Computed values

At the transition-state theory on optB88-vdW//r2SCAN+rVV10 level, the reaction Mo(PhEt)(PhEt·H)* + H2 → MoH(PhEt)* + PhEt·H2 on methylated amorphous SiO2 (a model of SiOCH), with 2.8 Si-CH3 and 1.4 OH per nm², carrying the product of O-H* + Mo(PhEt)2 → O-Mo(PhEt)(PhEt·H)* (1.45 nm² cell, gas at 10 Pa) (remark: not checked against measurements; a lower path may exist; one patch of a glass that a learned potential made; the precursor's own reaction is doubtful; the slab may have a lower form) shows a Arrhenius activation energy of the reaction from the adsorbed state (250 °C) of 0.95 eV, a log10 of the rate constant of the reaction from the adsorbed state in s⁻¹ (250 °C) of 1.2, a log10 of the reverse rate constant in s⁻¹ (250 °C) of 10.8 and a log10 of the reaction probability per collision (250 °C) of -11.6.
According to transition-state theory on ωB97M-V//r2SCAN+rVV10, the reaction O-H* + Y(MeCp)3 → O-Y(MeCp)2* + MeCpH (Y(MeCp)3 = tris(methylcyclopentadienyl)yttrium) at a full inhibitor layer of butanethiol (bound by BuSH + OH* → C4H9S* + H2O; 3.3 per nm²), less one molecule per cell, on amorphous HfO2 with 6.7 OH/nm² (at a gas pressure of 10 Pa, in a 1.19 nm² simulation cell) (remark: not checked against measurements; an unconfirmed saddle; one patch of a glass that a learned potential made; with estimated vibrations) has a Arrhenius activation energy of the reaction from the adsorbed state (250 °C) of 0.98 eV, a log10 of the rate constant of the reaction from the adsorbed state in s⁻¹ (250 °C) of 3.6, a log10 of the reverse rate constant in s⁻¹ (250 °C) of 6.3 and a log10 of the reaction probability per collision (250 °C) of -0.6.
According to transition-state theory on HSE06-D3(BJ)//r2SCAN+rVV10, the reaction MoOCl3* + H2 → MoHOCl2* + HCl on Cu2O(100) with 5.6 bridging OH per nm² (a model of copper's native oxide), carrying the product of O-H* + MoOCl4 → O-MoOCl3* + HCl (1.43 nm² cell, gas at 10 Pa) (remark: not checked against measurements; its electronic state is in doubt; the precursor's own reaction is doubtful) has a Arrhenius activation energy of the reaction from the adsorbed state (250 °C) of 0.91 eV, a log10 of the rate constant of the reaction from the adsorbed state in s⁻¹ (250 °C) of 0.9, a log10 of the reverse rate constant in s⁻¹ (250 °C) of 11.4, a Arrhenius activation energy of desorption of the gaseous product (250 °C) of 0.37 eV, a log10 of the rate constant of desorption of the gaseous product in s⁻¹ (250 °C) of 11.2 and a log10 of the reaction probability per collision (250 °C) of -11.5.
According to transition-state theory on r2SCAN+rVV10, the reaction Hf(OiPr)4 → C12H27HfO4* + H* (by C-H scission; Hf(OiPr)4 = tetraisopropoxohafnium) on clean Cu(111) surface (at a gas pressure of 10 Pa, in a 1.48 nm² simulation cell) (remark: this method missed its lab check on sticking probabilities) has a Arrhenius activation energy of the reaction from the adsorbed state (250 °C) of 0.81 eV, a log10 of the prefactor of the reaction from the adsorbed state in s⁻¹ (250 °C) of 12.4, a log10 of the rate constant of the reaction from the adsorbed state in s⁻¹ (250 °C) of 4.6 and a log10 of the reverse rate constant in s⁻¹ (250 °C) of 9.8.
According to transition-state theory on r2SCAN+rVV10, the reaction Ru(cymene)(chd) → C16H21Ru* + H* (by C-H scission; Ru(cymene)(chd) = (1,3-cyclohexadiene)(p-cymene)ruthenium) at a full inhibitor layer of bis(dimethylamino)dimethylsilane (bound by SiMe2(NMe2)2 → SiC6H17N2* + ½ H2; 1.9 per nm²), less one molecule per cell, on clean Ru(0001) surface (at a gas pressure of 10 Pa, in a 1.57 nm² simulation cell) (remark: not checked against measurements; from a constrained structure, not a true saddle; the top may be a constrained point on the way into the layer; with estimated vibrations) has a Arrhenius activation energy of the reaction from the adsorbed state (250 °C) of 0.73 eV, a log10 of the prefactor of the reaction from the adsorbed state in s⁻¹ (250 °C) of 12.3, a log10 of the rate constant of the reaction from the adsorbed state in s⁻¹ (250 °C) of 5.3 and a log10 of the reaction probability per collision (250 °C) of -1.0.
According to transition-state theory on r2SCAN+rVV10, the reaction O-[C6H11]* + Hf(NMe2)4 → O-Hf(NMe2)3* + [C6H11]NMe2* (Hf(NMe2)4 = tetrakis(dimethylamido)hafnium) at a full inhibitor layer of 3-hexyne (bound by hexyne + H* → C6H11*; 2.8 per nm²) on Co native oxide surface model: wurtzite CoO(0001), 5.7 OH/nm², all bridging (at a gas pressure of 10 Pa, in a 1.40 nm² simulation cell) (remark: not checked against measurements; from a constrained structure, not a true saddle; other bonds change too; with estimated vibrations) has a Arrhenius activation energy of the reaction from the adsorbed state (250 °C) of 3.74 eV, a log10 of the prefactor of the reaction from the adsorbed state in s⁻¹ (250 °C) of 9.9, a log10 of the rate constant of the reaction from the adsorbed state in s⁻¹ (250 °C) of -26.2 and a log10 of the reaction probability per collision (250 °C) of -40.4.
At the transition-state theory on r2SCAN+rVV10 level, the reaction Ru(tmm)(CO)3 → Ru(tmm)(CO)2* + CO* (Ru(tmm)(CO)3 = tricarbonyl(trimethylenemethane)ruthenium) on W(110), with half a layer of O in threefold hollows (2×1) (1.13 nm² cell, gas at 10 Pa) (remark: this method missed its lab check on sticking probabilities; a bond of the adsorbed molecule is much longer than in the gas; a lower path may exist; a lower, reacted state exists; the saddle may be that of another motion) shows a Arrhenius activation energy of the reaction from the adsorbed state (250 °C) of 0.28 eV, a log10 of the prefactor of the reaction from the adsorbed state in s⁻¹ (250 °C) of 13.0, a log10 of the rate constant of the reaction from the adsorbed state in s⁻¹ (250 °C) of 10.2 and a log10 of the forward rate per site in s⁻¹, ignoring the reverse reaction (250 °C) of 4.2.
At the transition-state theory on ωB97M-V//r2SCAN+rVV10 level, the reaction O-H* + MoCp2H2 → O-MoH(C5H5)2* + H2 (MoCp2H2 = bis(cyclopentadienyl)dihydridomolybdenum) on amorphous Ta2O5 with 4.7 OH/nm² (at a gas pressure of 10 Pa, in a 1.27 nm² simulation cell) (remark: r2SCAN+rVV10 missed its lab check on sticking probabilities; a lower path may exist; a structure isn't fully relaxed; one patch of a glass that a learned potential made; the slab has a lower form) shows a Arrhenius activation energy of the reaction from the adsorbed state (250 °C) of 1.52 eV, a log10 of the rate constant of the reaction from the adsorbed state in s⁻¹ (250 °C) of -1.8, a log10 of the reverse rate constant in s⁻¹ (250 °C) of -0.9 and a log10 of the reaction probability per collision (250 °C) of -6.2.
At the transition-state theory on ωB97M-V//r2SCAN+rVV10 level, the reaction Si-H* + GeCl4 → Si-Cl* + GeHCl3 on (110)-oriented silicon terminated with one hydrogen per topmost surface atom (at a gas pressure of 10 Pa, in a 1.25 nm² simulation cell) (remark: r2SCAN+rVV10 missed its lab check on sticking probabilities) shows a Arrhenius activation energy of the reaction from the adsorbed state (250 °C) of 1.98 eV, a log10 of the rate constant of the reaction from the adsorbed state in s⁻¹ (250 °C) of -7.0, a log10 of the reverse rate constant in s⁻¹ (250 °C) of -11.4 and a log10 of the reaction probability per collision (250 °C) of -20.1.
At the transition-state theory on rev-vdW-DF2//r2SCAN+rVV10 level, the reaction MoCl5 → MoCl4* + Cl* at a full inhibitor layer of acetic acid (bound by AcOH + OH* → C2H3O2* + H2O; 4.1 per nm²) on native oxide of molybdenum, modeled as amorphous MoO3 with 4.1 OH per nm² (at a gas pressure of 10 Pa, in a 1.46 nm² simulation cell) (remark: not checked against measurements; a structure isn't fully relaxed; from a constrained structure, not a true saddle; may be too low, as electrons probably enter the slab's coarsely sampled conduction band; one patch of a glass that a learned potential made; the reference layer relaxed to a lower form; the top may be a constrained point on the way into the layer; with estimated vibrations) shows a Arrhenius activation energy of the reaction from the adsorbed state (400 °C) of 0.50 eV, a log10 of the rate constant of the reaction from the adsorbed state in s⁻¹ (400 °C) of 9.5 and a log10 of the forward rate per site in s⁻¹, ignoring the reverse reaction (400 °C) of 2.4.
At the transition-state theory on rev-vdW-DF2//r2SCAN+rVV10 level, the reaction Ru(EtCp)2 → C14H17Ru* + H* (by C-H scission, on the surface's metal atoms; Ru(EtCp)2 = bis(ethylcyclopentadienyl)ruthenium) on molybdenum (110) surface with an ordered (2×1) oxygen adlayer in three-fold hollows at half-monolayer coverage (at a gas pressure of 10 Pa, in a 1.12 nm² simulation cell) (remark: this method missed its lab check on sticking probabilities) shows a Arrhenius activation energy of the reaction from the adsorbed state (250 °C) of 0.57 eV, a log10 of the rate constant of the reaction from the adsorbed state in s⁻¹ (250 °C) of 7.1, a log10 of the reverse rate constant in s⁻¹ (250 °C) of 5.8 and a log10 of the reaction probability per collision (250 °C) of -2.2.
At the transition-state theory on optB88-vdW//r2SCAN+rVV10 level, the reaction MoCl5 → MoCl4* + Cl* at a full inhibitor layer of isopropanol (bound by iPrOH → C3H7O* + ½ H2; 5.0 per nm²) on TiN(100) (clean surface) (at a gas pressure of 10 Pa, in a 1.78 nm² simulation cell) (remark: not checked against measurements; each molecule is taken to wait as the bound ion; from a constrained structure, not a true saddle; the adsorbed precursor is ionized, so this holds only at about one per cell; with estimated vibrations) shows a Arrhenius activation energy of the reaction from the adsorbed state (400 °C) of 0.46 eV, a log10 of the rate constant of the reaction from the adsorbed state in s⁻¹ (400 °C) of 7.3 and a log10 of the forward rate per site in s⁻¹, ignoring the reverse reaction (400 °C) of 4.1.
At the transition-state theory on r2SCAN+rVV10 level, the reaction O-H* + Ru(EtCp)2 → O-Ru(EtCp)* + EtCpH (Ru(EtCp)2 = bis(ethylcyclopentadienyl)ruthenium) on hydroxylated wurtzite ZnO(0001), with 5.6 bridging OH per nm² (1.08 nm² cell, gas at 10 Pa) (remark: this method missed its lab check on sticking probabilities; a higher saddle may lie on the way; the polar slab has an unscreened field) shows a Arrhenius activation energy of the reaction from the adsorbed state (250 °C) of 1.76 eV, a log10 of the prefactor of the reaction from the adsorbed state in s⁻¹ (250 °C) of 12.4, a log10 of the rate constant of the reaction from the adsorbed state in s⁻¹ (250 °C) of -4.6, a log10 of the reverse rate constant in s⁻¹ (250 °C) of 9.3 and a log10 of the reaction probability per collision (250 °C) of -13.3.
At the transition-state theory on r2SCAN+rVV10 level, the reaction O-H* + MoO2(acac)2 → O-MoO2(acac)* + Hacac (MoO2(acac)2 = bis(acetylacetonato)dioxomolybdenum) at a full inhibitor layer of acetic acid (bound by AcOH + OH* → C2H3O2* + H2O; 5.4 per nm²) on amorphous Al2O3 with 7.2 OH per nm² (1.11 nm² cell, gas at 10 Pa) (remark: not checked against measurements; crowded by its periodic images; one patch of a glass that a learned potential made; the inhibitors move aside, over an unknown barrier; the reference layer relaxed to a lower form; the slab has a lower form; with estimated vibrations) shows a Arrhenius activation energy of the reaction from the adsorbed state (250 °C) of 2.71 eV, a log10 of the prefactor of the reaction from the adsorbed state in s⁻¹ (250 °C) of 10.1 and a log10 of the rate constant of the reaction from the adsorbed state in s⁻¹ (250 °C) of -15.9.
At the transition-state theory on rev-vdW-DF2//r2SCAN+rVV10 level, the reaction C2H5O* + H2O → EtOH + OH* at a full inhibitor layer of ethanol (bound by EtOH + OH* → C2H5O* + H2O; 4.5 per nm²) on hydroxylated monoclinic ZrO2 (-111) surface with a bridging OH density of 4.5 nm⁻² (at a gas pressure of 10 Pa, in a 1.33 nm² simulation cell) (remark: r2SCAN+rVV10 missed its lab check on layers' densities and losses; a lower path may exist) shows a Arrhenius activation energy of the reaction from the adsorbed state (250 °C) of 0.77 eV, a log10 of the rate constant of the reaction from the adsorbed state in s⁻¹ (250 °C) of 5.5 and a log10 of the reaction probability per collision (250 °C) of -1.9.